Calculated properties

| formula | space group | method | remark | energy of formation [eV per atom] | measured |
|---|---|---|---|---|---|
| CaGe3 | I4/mmm, tetragonal | PET-MAD-S 1.6 (machine-learned potential) | - | -0.25 | - |
| VZn3Ga3 | R-3m | PET-MAD-S 1.6 (machine-learned potential) | - | -0.13 | - |
| Sn2MnTe4 | C2/m, monoclinic | TM | doubtful: it includes the strain energy of another functional's geometry | -0.22 | - |
| beta-Y2Si2O7 | C2/m | PBEsol | - | -3.34 | - |
| SrAu5Zn | I-4m2, tetragonal | r²SCAN | - | -0.45 | - |
| CuHg2AlSe4 | I-4, tetragonal | r²SCAN | - | -0.50 | - |
| Li3Nb2VCo3Al3 | Cc, monoclinic | r²SCAN | - | -0.15 | - |
| Zr2TiPt2Ni | P2_1/m, monoclinic | r²SCAN | - | -0.88 | - |
| Au5Ag4Zn4 | I4/m, tetragonal | PBEsol | - | -0.14 | - |
| YNiSn | P-62m, hexagonal | optPBE-vdW | doubtful: it includes the strain energy of another functional's geometry | -0.68 | - |
| In5Sn | R32, rhombohedral | BEEF-vdW | doubtful: it includes the strain energy of another functional's geometry | 0.06 | - |
| Bi3As5Te6 | Pm, monoclinic | MACE-MPA-0 (machine-learned potential) | - | -0.05 | - |
| Sc2HfPd3Ge3 | Amm2 | PBEsol | - | -0.95 | - |
| CaMgHg2Zn3S7 | Cm, monoclinic | optB88-vdW | doubtful: it includes the strain energy of another functional's geometry | -1.07 | - |
| BaSrAg6In | P3m1, trigonal | r²SCAN | - | -0.22 | - |
| IrB | Pnma, orthorhombic | SCAN+rVV10 | doubtful: it includes the strain energy of another functional's geometry | -0.21 | - |
| Cs2TaCl6 | P-3m1, trigonal | LDA | - | -1.89 | Cs2TaCl6 (Fm-3m): formation enthalpy -1711 kJ/mol, or -1.97 eV/atom (single crystal, 298 K) |
| Zr6AlGa2N3 | C2/m, monoclinic | r²SCAN | - | -1.20 | - |
| Na2H6PtO6 | P-3, trigonal | r²SCAN+rVV10 | doubtful: it includes the strain energy of another functional's geometry | -1.24 | - |
| Ti8Mn2Co3Rh3 | I4/mmm | PBEsol | - | -0.54 | - |
| PdPt3Si4 | Pm | AM05 | doubtful: it includes the strain energy of another functional's geometry | -0.73 | - |
| layered perovskite Sr2VO4 | - | r²SCAN | - | -3.05 | - |
| Sr3ZnTaNbO9 | P3m1, trigonal | MACE-MPA-0+D3(BJ) (machine-learned potential) | - | -2.97 | - |
| BaSrCa2Te8 | P422 | AM05 | doubtful: it includes the strain energy of another functional's geometry | -1.09 | - |